sulfur impurity at the CSL Σ5 (210)[001] symmetric tilt boundary in fcc silver, 1 solute atom per 0.75 nm²
functional: RPBE
remark: the same calculation in r2SCAN missed its lab check
segregation energy at the preferred site with respect to the substitutional position in bulk Ag (negative = exothermic): -0.51 eV